Simulation summary

PET-OMat-S (machine-learned potential) gives Cu3 S2 Sb1 Te2 in No. 1 a volume per atom of 23.8 Å³/atom.
MEAM (force field) predicts that VPt4 in I4/m has a volume per atom of 14.7 Å³/atom.
r2SCAN predicts that C3 Ge2 Si3 in No. 6 has a volume per atom of 13.0 Å³/atom.
Stillinger-Weber (force field) gives ordered Cd$_{0.75}$Zn$_{0.25}$Se in No. 121 a volume per atom of 26.4 Å³/atom.